Calculated properties

Task: estimate the r2SCAN result for ScIn₂AlN₄ (#65) (-3% uniaxial strain along [001], other dimensions held).
Answer: average nearest-neighbor distance 2.174 Å, shortest bond length from N to its first coordination sphere 2.116 Å and largest N–ligand distance in the first coordination shell 2.367 Å

Task: estimate the r2SCAN result for L10 FePt (P4/mmm) (on the lattice of RuPt).
Answer: average nearest-neighbor distance 2.712 Å and mean Fe-site bond distance (CN = 12) 2.728 Å

Q: What does r2SCAN give for Ga₄PAs₃ (#115) (on the lattice of In4PAs3)?
A: The average nearest-neighbor distance is 2.616 Å and the mean Ga-site bond distance (CN = 4) is 2.623 Å.

Task: estimate the r2SCAN result for RbInO₂ (#166) (+3% uniaxial strain along [0001], other dimensions held).
Answer: average nearest-neighbor distance 2.410 Å, shortest bond length from Rb to its first coordination sphere 2.898 Å and largest Rb–ligand distance in the first coordination shell 2.898 Å

Task: estimate the r2SCAN result for W₃VC₂N₂ (#166) (on the lattice of Ti3VC2N2).
Answer: average nearest-neighbor distance 2.103 Å and mean W-site bond distance (CN = 6) 2.146 Å

Q: What does r2SCAN give for Cu₂Co₂PtNi (#123) (+1% biaxial strain in the (001) plane, other dimensions held)?
A: The average nearest-neighbor distance is 2.526 Å, the shortest bond length from Co to its first coordination sphere is 2.548 Å and the largest Co–ligand distance in the first coordination shell is 2.659 Å.

Task: estimate the PBEsol result for Ca₂MgCo₂ (#71) (on the lattice of Ca2MgRh2).
Answer: average nearest-neighbor distance 2.620 Å and mean Co-site bond distance (CN = 3) 2.573 Å

Q: What does r2SCAN give for Sn2SSe (I41/amd) (on the lattice of Pb2SSe)?
A: The average nearest-neighbor distance is 2.976 Å and the mean Sn-site bond distance (CN = 6) is 3.041 Å.

Q: What does r2SCAN+D3(BJ) give for 2H-TaSe2 (P63/mmc) (+1.12% shear strain between [1-100] and [0001])?
A: The average nearest-neighbor distance is 2.590 Å, the shortest bond length from Se to its first coordination sphere is 2.590 Å and the largest Se–ligand distance in the first coordination shell is 2.593 Å.

Q: What does r2SCAN give for NbCdGa₂ (#123) (on the lattice of HfCdGa2)?
A: The average nearest-neighbor distance is 2.911 Å and the mean Nb-site bond distance (CN = 12) is 2.940 Å.

Task: estimate the r2SCAN result for Al₂PtPd (#123) (on the lattice of Mg2PtPd).
Answer: average nearest-neighbor distance 2.725 Å and mean Al-site bond distance (CN = 12) 2.824 Å

Q: What does r2SCAN give for Sc₂In₂Ga₃N₇ (#160) (on the lattice of Sc2In2Al3N7)?
A: The average nearest-neighbor distance is 2.161 Å and the mean Ga-site bond distance (CN = 6) is 2.127 Å.